Simulation summary

According to r²SCAN+rVV10, averaged at 300 K, lead indium selenide (PbIn2Se4) (Cccm) has a direction-averaged hole mass of 1.03 m_e.

According to r²SCAN, averaged at 300 K, Mg2ZnTeO6 (P-1) has a direction-averaged hole mass of 3.68 m_e.

At the PBE+D3, averaged at 300 K level, SbBr2Cl (Cc) shows a direction-averaged hole mass of 0.51 m_e.

At the r²SCAN, averaged at 300 K level, AgNO3·H2O (C2) shows a direction-averaged hole mass of 3.11 m_e.